Calculated properties

DFT-PBE gives Hf4Co2C (space group Fd-3m) a computed Eg sampled on the k-grid (possibly larger than the full-zone gap, set to 0 when less than 0.1 eV) of 0.00 eV.

DFT-r2SCAN gives NiZrO3 (space group R-3) a computed Eg sampled on the k-grid (possibly larger than the full-zone gap, set to 0 when less than 0.1 eV) of 2.87 eV.

DFT-PBE gives Cr10FeSb6 (chromium iron antimonide) (space group P-31m, No. 162) a computed Eg sampled on the k-grid (possibly larger than the full-zone gap, set to 0 when less than 0.1 eV) of 0.00 eV.

DFT-r2SCAN gives K2Li4Mn2O5 (potassium lithium manganese oxide) (space group P21/c, No. 14) a computed Eg sampled on the k-grid (possibly larger than the full-zone gap, set to 0 when less than 0.1 eV) of 0.87 eV.